DFT results

| Compound | System | Method | Remark | Electron barrier shift ΔΦ_e at the upper interface (nonstoichiometric minus stoichiometric) [eV] |
|---|---|---|---|---|
| ferroelectric o-phase (Pca21) Hf₀.₅Zr₀.₅O₂ (001) layer between two grounded Ta-terminated TaN (111) contacts | 8 cation planes thick, ordered alloy, rock-salt TaN strained to fit the film, abrupt single-domain model, polarization counted from cubic fluorite, with 1/2 O removed for each outermost cation at its top interface, polarized away from the top interface | TASK on r2SCAN+rVV10 geometries | not checked against measurements; an electrode reconstructed; an electrode reconstructed in the reference capacitor | 0.30 |
| zero-bias MIM junction of FE Hf₀.₅Zr₀.₅O₂(001) (Pca2_1) with Mo(110) on both sides | 8 cation planes thick, ordered alloy, bcc Mo strained to fit the film, abrupt single-domain model, polarization counted from cubic fluorite, with Y in place of all the outermost cations and 1/2 O removed for each outermost cation at its top interface, polarized toward the top interface | LDA on r2SCAN+rVV10 geometries | not checked against measurements | -0.56 |
| a shorted capacitor of polar (Pca21) Hf0.5Zr0.5O2 (001) between Ti-ended TiN(111) electrodes | 8 cation planes thick, ordered alloy, rock-salt TiN strained to fit the film, abrupt single-domain model, polarization counted from cubic fluorite, with 1 O removed for each outermost cation at its top interface, polarized away from the top interface | RPBE on r2SCAN+rVV10 geometries | not checked against measurements; the film became distorted at an interface; the reference film became distorted at an interface | 0.18 |
| ferroelectric o-phase (Pca21) Hf₀.₅Zr₀.₅O₂ (001) layer between two grounded O-terminated IrO₂ (100) contacts | 8 cation planes thick, ordered alloy, rutile IrO2 strained to fit the film, abrupt single-domain model, polarization counted from cubic fluorite, with 1/2 O added and 1/2 H added for each outermost cation at its top interface, polarized toward the top interface | RPBE on r2SCAN+rVV10 geometries | not checked against measurements; sensitive to spin; the reference film became distorted at an interface | 1.81 |